DFT results

DFT-PBEsol run on α-cristobalite SiO2(101) with 4.9 single silanols per nm², band of the O-C stretch of CH3 bonded to O (mixed with the bend of CH bonded to two C and Hf; 2 modes per cell) at the reacting site after the step O-H* + Hf(MeCp)2Me(OMe) → O-Hf(MeCp)2(OMe)* + CH4, 1.6 nm² cell (remark: such values missed their lab check in r2SCAN+rVV10; another conformer than in r2SCAN+rVV10; the product may have lower forms) finished: intensity-weighted average harmonic wavenumber = 1057 cm-1
r2SCAN ΔSCF on r2SCAN+rVV10 geometries run on hydroxylated β-Ga2O3(010) surface with 5.8 terminal and 5.8 bridging OH groups per nm², surface O atom (bonded to H and Ga, and to Zr of the adsorbate; accepting an H bond from O; 0.6 Å below the adsorbate-free surface's top heavy atom) beside the adsorbed product of the step O-H* + Zr(NMe2)4 → O-Zr(NMe2)3* + HNMe2, areal coverage of 0.73 per square nanometer (remark: its lab check passed, but had no case like this; the product may have lower forms) finished: BE(O 1s) relative to E_vac of the surface prior to adsorption (single-line experimental calibration) = 536.34 eV, ΔBE(O 1s) vs. the substrate peak = 0.60 eV, O 1s CLS in the initial-state approximation, relative to the substrate peak = 0.00 eV, screening component of the substrate-referenced oxygen 1s binding-energy shift = 0.60 eV